Crystal & Symmetry & Functional & Result & measured \\
\hline
rhombohedral La3YO6 & R-3 & HSE06 & calculated minimum direct band gap 5.38 eV; calculated band gap with SOC 5.37 eV & - \\
monoclinic Rb2SiS3 & C2/m & HSE06 & calculated minimum direct band gap 4.00 eV; calculated band gap with SOC 3.92 eV & - \\
rhombohedral MgIrF6 & R-3 & HSE06 & calculated minimum direct band gap 2.19 eV & - \\
tetragonal NaGaGeSe4 & I-4 & HSE06 & calculated minimum direct band gap 3.15 eV & - \\
trigonal MgIn2Te2Se2 & P-3m1 & HSE06+D3 & calculated minimum direct band gap 2.14 eV; calculated band gap with SOC 1.84 eV; density 5.41 g/cc; decomposition energy ΔEd (compound minus competing phases) 16 meV per atom & - \\
monoclinic Zn2Si2As3P & C2 & HSE06 & calculated minimum direct band gap 1.80 eV; calculated band gap with SOC 1.75 eV; density 4.38 g/cc; decomposition energy ΔEd (compound minus competing phases) 4 meV per atom & - \\
orthorhombic BaMg2S3 & Immm & HSE06 & calculated minimum direct band gap 3.35 eV; calculated band gap with SOC 2.93 eV & - \\
BaZn2(PO4)2 & P21/c & HSE06 & calculated minimum direct band gap 6.12 eV & - \\
tetragonal lead diselenide (PbSe2) & I4/mcm & r2SCAN & calculated minimum direct band gap 0.49 eV & - \\
alpha-Bi2O3 & P21/c & HSE06 & calculated minimum direct band gap 3.59 eV; calculated band gap with SOC 3.08 eV & band gap = 2.85 eV (α, monoclinic); Bi2O3 (β, tetragonal, P-421c): band gap = 2.58 eV \\
NiIrO4 & Cmmm & r2SCANh & calculated minimum direct band gap 0.46 eV; density 8.54 g/cc; decomposition energy ΔEd (compound minus competing phases) 11 meV per atom & - \\
triclinic lead pyrophosphate (Pb2P2O7) & P-1 & HSE06 & calculated minimum direct band gap 5.04 eV; density 6.08 g/cc; decomposition energy ΔEd (compound minus competing phases) -14 meV per atom & density = 6.52 g/cm³ \\
tetragonal AcBiOTe2 & P4/nmm & HSE06 & calculated minimum direct band gap 1.02 eV; calculated band gap with SOC 0.19 eV & - \\
triclinic BiZrO4 & P-1 & HSE06 & calculated minimum direct band gap 2.10 eV; calculated band gap with SOC 2.09 eV & - \\
rhombohedral Sr2Ir3O8 & R-3m & HSE06 & calculated minimum direct band gap 1.27 eV; density 8.01 g/cc; decomposition energy ΔEd (compound minus competing phases) 11 meV per atom & - \\
cubic La2Pd2O7 & Fd-3m & HSE06 & calculated minimum direct band gap 2.56 eV & - \\